DFT results

At the DFT-r2SCAN level, the (011) facet of Fe14CoAl in #65 shows a surface energy per unit area of 2.47 J m-2.
According to DFT-r2SCAN, Li2PtH2 in #139 has a formation energy per atom of -0.55 eV per atom.